Within PET-OMAD-S (machine-learned potential), Sc$_{2}$Zr$_{3}$N$_{4}$ [P$\bar{3}$m1, no. 164] is found to have a lowest zone-centre optic mode frequency (negative when imaginary) of 79.91 cm^-1.

Ba$_{2}$HgO$_{2}$Br$_{2}$ [C2/m, no. 12] ([001] axis strained uniaxially by +2.4%) was studied in PBEsol, where its V/N equals 25.9 Å3/atom.

Within r2SCAN, ZrVC [Cmmm, no. 65] (at the lattice parameters of TiVC) is found to have a density of electronic states g(E) within roughly 0.2 eV on either side of the Fermi level of 0.487 states/eV per atom, an unscreened plasma energy averaged over polarisation directions of 4.097 eV and a bulk resistivity × MFP, directional mean of 12.39 10⁻¹⁶ Ω m².

Within HSE06, MgZrTeO$_{6}$ [P312, no. 149] ((11$\bar{2}$0)-plane biaxial strain: +1%) (remark: without LO-TO splitting) is found to have a maximum zone-center phonon frequency (no LO-TO splitting) of 695 cm^-1.

Co$_{2}$CdGe$_{2}$ [P$\bar{3}$m1, no. 164] was studied in HISS, where its density of electronic states g(E) within roughly 0.2 eV on either side of the Fermi level equals 0.389 states/eV per atom.

ZrTi$_{3}$S$_{8}$ [R$\bar{3}$m, no. 166] was studied in optB88-vdW (remark: without LO-TO splitting), where its maximum zone-center phonon frequency (no LO-TO splitting) equals 370 cm^-1.

Within r2SCAN, FeNi$_{2}$Te$_{4}$ [C2/m, no. 12] ((001)-plane biaxial strain: +2%) is found to have a lattice constant a of 12.73 Å, a lattice parameter b of 3.976 Å, a c of 6.586 Å, a ρ$_{calc}$ of 7.920 g/cc, a mean NN distance of 2.572 Å and a shortest center-to-vertex distance in the Fe coordination polyhedron of 2.584 Å.

Within HSE06, YPdIn [P$\bar{6}$2m, no. 189] is found to have a formation energy of -1.00 eV per atom.

Within PET-OMat-S (machine-learned potential), CuAgCdSnSe$_{4}$ [I$\bar{4}$, no. 82] is found to have a single-crystal elastic constant C44 of 22.62 GPa, a Poisson's ratio (Hill) of 0.352, an aggregate compressional wave velocity V$_{P}$ of 3.556 km/s, an isotropic aggregate V$_{S}$ of 1.699 km/s and a Debye temperature from elastic constants of 189.5 K.

NaLaHgBr6 [P312] (at 1 GPa) was studied in r2SCAN, where its V/N equals 32.2 Å3/atom.

Within r2SCAN, HgPb$_{2}$ZnTe$_{4}$ [C2/m, no. 12] (at the lattice parameters of HgSn$_{2}$ZnTe$_{4}$) (remark: without LO-TO splitting) is found to have a maximum zone-center phonon frequency (no LO-TO splitting) of 126 cm^-1.

SbP3O4F4 [P1] (on the lattice of SbAs3O4F4) was studied in HSE06+D3(BJ), where its lowest zone-centre optic mode frequency (negative when imaginary) equals 38.69 cm^-1.

Within HSE06+D3(BJ), N [C2/c] (at 6 GPa) is found to have a V/N of 13.6 Å3/atom.

Within PBEsol, ScCu$_{4}$Cd [F$\bar{4}$3m, no. 216] ((110)-plane biaxial strain: -1.2%) (remark: without LO-TO splitting) is found to have a maximum zone-center phonon frequency (no LO-TO splitting) of 326 cm^-1.

Within LDA (VWN), Ag3O [P-31m] is found to have a theoretical VBM–CBM gap of 0.00 eV.

CaMgInZn3 [I4/mmm] was studied in PBEsol, where its formation energy equals -0.10 eV per atom.